{"compound": "MnP-type PtSi", "system": "copper at the platinum position, 1-in-16 replacement", "method": "DFT (r2SCAN)", "electronic density of states near the Fermi level (within about 0.4 eV) [states/eV per atom]": 0.246}